DFT results

* Hf2MoPt (Fm-3m): r²SCAN elastic constant C11 330 GPa, elastic constant C12 119 GPa, elastic constant C44 80.6 GPa
* PdZnIn (I4/mmm, tetragonal): r²SCAN enthalpy of formation -0.41 eV per atom